DFT results

1. Cs₂AuP in Cmcm: SevenNet-0 (machine-learned potential) (remark: doubtful: it relaxed to a cell whose proportions differ from the given one's by over 8%) volume per atom 36.5 Å³ per atom